First-principles data

2 ML of pseudomorphic Pd on Ru(0001)
functional: r2SCAN+rVV10
remark: the added element's arrangement is assumed
workfunction: 5.35 eV

CoSi2 (cobalt disilicide) (Fm-3m), (100) surface plane, fluorite-type structure, 15.9 Å slab, relaxed in the 1×1 cell, cut between atomic planes 1.33 Å apart, with Co outermost on one side and Si on the other
functional: r2SCAN
remark: r2SCAN probably overstates the clean faces' magnetism
workfunction (on the side cut with Co outermost): 3.81 eV
workfunction (on the side cut with Si outermost): 4.78 eV

(11-21)-oriented Ni2Al3 surface (P-3m1), outer planes as cut: Al/Ni/Al/Al at depths of 0.0/0.3/0.7/1.2 Å, axes: 4.0 × 4.0 × 4.9 Å
functional: rev-vdW-DF2
remark: not checked against measurements
workfunction: 4.52 eV

Ni2Si (dinickel silicide) (Pnma), (010) surface plane, axes: 5.0 × 3.7 × 7.0 Å
functional: r2SCAN+rVV10//rev-vdW-DF2
remark: not checked against measurements
workfunction: 5.05 eV
experiment: Ni2Si (Pnma): work function 4.9 eV

Cu(100) under 3% of biaxial compression
functional: r2SCAN+rVV10
workfunction: 4.70 eV

CuAl2 (copper dialuminide) (I4/mcm), (001) surface plane, outer planes as cut: Cu2/Al4/Cu2/Al4 at depths of 0.0/1.2/2.4/3.7 Å, axes: 6.0 × 6.0 × 4.9 Å
functional: rev-vdW-DF2
remark: not checked against measurements
workfunction: 4.54 eV

RhSi (rhodium monosilicide) (Pnma), (001) surface plane, outer planes as cut: Rh/Si/Si/Rh at depths of 0.0/0.9/1.7/2.6 Å, axes: 5.6 × 3.1 × 6.4 Å
functional: RPBE//rev-vdW-DF2
remark: not checked against measurements
workfunction: 4.40 eV

NiSi (nickel monosilicide) (Pnma), (011) surface plane, outer planes as cut: Si2/Ni2/Ni2/Si2 at depths of 0.0/0.8/1.1/1.9 Å, axes: 5.2 × 3.4 × 5.6 Å
functional: optB88-vdW//rev-vdW-DF2
remark: not checked against measurements
workfunction: 4.88 eV
experiment: NiSi (Pnma): work function 4.84 eV